Simulation summary

α-cristobalite SiO2(101) with 4.9 single silanols per nm², band of the antisymmetric Mo-Cl stretch of Cl bonded to Mo (one mode per cell) at the reacting site before the step O-MoCl4* + H2S → O-MoCl3(SH)* + HCl (earlier: MoCl5 binds at O-H and loses Cl as HCl), 1.6 nm² cell
functional: r2SCAN+rVV10
remark: such values missed their lab check in r2SCAN+rVV10
harmonic wavenumber: 429 cm-1
harmonic wavenumber with D in place of H: 435 cm-1